pristine RuAl(110), surface Ru atom (bonded to 6 Al and 4 Ru, and to 2 Cl of the adsorbate; 0.2 Å above the adsorbate-free surface's top heavy atom) beside reacted WCl6 (split into Cl4W (on Al and Ru) and 2 × Cl (on Al and Ru)), surface coverage 1.00 nm⁻²; PBEsol ΔSCF on r2SCAN+rVV10 geometries (remark: its lab check passed, but had no case like this; other products may be lower); Ru 3d5/2 binding energy shift relative to the substrate peak 0.20 eV